Simulation summary

When C_i point defect near the interface of a-Al2O3 on a-InGaZn4O7 (depth 1.8 Å in amorphous InGaZn4O7 measured from interface 1, bonds to 3 O in the +4 charge state and to 1 O and 2 Zn in the 0 state) is calculated with HISS (remark: one site in one model; a metastable level in HSE06; the glass itself may hold the carrier; not converged with the cell's size; its depth differs with its charge; the same calculation in HSE06 missed its lab check), the thermodynamic transition level ε(+3/+2) relative to the valence band maximum of amorphous InGaZn4O7 is 2.43 eV.